| compound | case | method | remark | core-level Ir 4f7/2 binding energy (from the Fermi level, calibrated to one measured line) [eV] | core-level Ir 4f7/2 binding-energy shift (relative to the substrate's own line) [eV] |
|---|---|---|---|---|---|
| bare (111)-oriented iridium surface | surface Ir atom (bonded to 9 Ir, and to O of the adsorbate; 0.1 Å above the adsorbate-free surface's top heavy atom; one of 3 alike) beside intact adsorbed RuO4, adsorbate coverage of 0.98 per nm² | RPBE ΔSCF on r²SCAN+rVV10 geometries | its lab check passed, but had no case like this; at best metastable, as a reacted form is lower | 60.98 | 0.17 |